Calculated properties

With RPBE//rev-vdW-DF2, we obtain for *HCOOH → *CHOH + *O on (CH3)3CN*-precovered Mo(110), 1.7 (CH3)3CN* nm⁻² (1.75 nm² of surface per periodic cell) (remark: not checked against measurements) a ΔE of reaction with adsorbates at infinite separation of -1.25 eV.
Calculations on the reaction PHC(CH3)3* → PC(CH3)3* + H* (decomposition of an adsorbed fragment; the group's H moves to a surface Ge atom that is three or more bonds from its site, and its P atom bonds to a surface Si atom that is two bonds from its site) at the two atoms of one dimer (Si-PHC(CH3)3 and Si-H) on otherwise clean Si0.5Ge0.5(001)-(2×1) strained to the Si lattice constant (−2.0%) (cell cross-section 2.36 nm² parallel to the surface) with rev-vdW-DF2//r²SCAN+rVV10 (remark: not checked against measurements; one random arrangement of the alloy) yield a reaction energy, E(products) − E(reactants) of -0.08 eV and a ΔEr to the product at the lowest-energy site found of -0.32 eV.
With r²SCAN+rVV10//rev-vdW-DF2, we obtain for the step Mo(PF3)5* → Mo(PF3)4* + PF3* on the tetragonal polymorph of MoSi2, (110) facet, Mo/Si-terminated (remark: this method puts whole depositions too far uphill) a ΔE of reaction with adsorbates at infinite separation of -2.23 eV.
With rev-vdW-DF2, we obtain for the reaction CH* → C* + H* on Co/Si-terminated CoSi(100) precovered with 15.4 Si per nm² (1.17 nm² of surface per periodic cell) (remark: not checked against measurements; the surface itself rearranges; the layer rearranges into a higher form than its reference, and a lower one may exist) a ΔE of reaction with adsorbates at infinite separation of 0.64 eV.
Calculations on the reaction H* + H* → H2(g) (recombinative desorption) at two top atoms that face each other across a trough (Ga-H and As-H) on otherwise uncovered (110) surface of GaAs (cell cross-section 1.35 nm² parallel to the surface) with rev-vdW-DF2//r²SCAN+rVV10 (remark: not checked against measurements) yield a reaction energy to the separated products of -0.32 eV, a ΔE_rxn (adsorbed products, before desorption) of -0.38 eV and an energy required to desorb the gaseous product of 0.06 eV.
Calculations on the reaction CHCHCHCHCHO* → CHCHCHCHCO* + H* on Pt(111) with r²SCAN+rVV10//rev-vdW-DF2 (remark: not checked against measurements) yield a ΔE of reaction with adsorbates at infinite separation of -0.64 eV.
With rev-vdW-DF2, we obtain for the dissociation of AlH2(hfac)* into AlH2* and hfac* on Cu(111) (hfac: hexafluoroacetylacetonate) (remark: this method puts whole depositions too far uphill; a bond is so stretched that an adsorbate may be little more than its pieces) a ΔE of reaction with adsorbates at infinite separation of 1.74 eV.
Calculations on the reaction Al(N(CH3)2)(Me-amd)* → Al(Me-amd)* + N(CH3)2* on Al-terminated Ni2Al3(10-11) (Me-amd: N,N'-dimethylacetamidinate) with RPBE//rev-vdW-DF2 (remark: this method puts whole depositions too far uphill) yield a ΔE of reaction with adsorbates at infinite separation of 0.04 eV.
With ωB97M-V//r²SCAN+rVV10, we obtain for the reaction InCl3(g) → InCl2* + Cl* (dissociative adsorption) at neighbouring atoms of two dimers in one row (bare Si and bare Si) on otherwise hydrogen-terminated Si(001) 2x1 surface (cell cross-section 2.36 nm² parallel to the surface) (remark: not checked against measurements) an energy of reaction, from isolated reactants to product of -3.60 eV.
Calculations on splitting of HfH(NH2)F* into HfHF* + NH2* on the mixed hafnium/nitrogen-terminated HfN(100) surface with r²SCAN+rVV10//rev-vdW-DF2 (remark: this method puts whole depositions too far uphill) yield a ΔE of reaction with adsorbates at infinite separation of 0.79 eV.
With optB88-vdW//rev-vdW-DF2, we obtain for WOF* → WF* + O* on Si-terminated tetragonal WSi2(112) with 9.6 O/nm² preadsorbed (1.24 nm² of surface per periodic cell) (remark: this method puts whole depositions too far uphill; the surface itself rearranges; the layer rearranges into a higher form than its reference, and a lower one may exist; the layer rearranges into a lower form than its reference; an adsorbed state may be short-lived; the layer has a lower arrangement that the search missed; the search may have missed a lower arrangement of the layer; may include a further rebuilding of the surface) a ΔE of reaction with adsorbates at infinite separation of -0.08 eV.
Calculations on the reaction H2S → SH* + H* (dissociative adsorption) on adsorbate-free α-quartz SiO2(0001) slab capped by siloxane linkages (calculated in a cell of 1.44 square nanometers) with r²SCAN+rVV10 (remark: not checked against measurements) yield a ΔEr (separated reactants → product) at the best site found of -0.15 eV.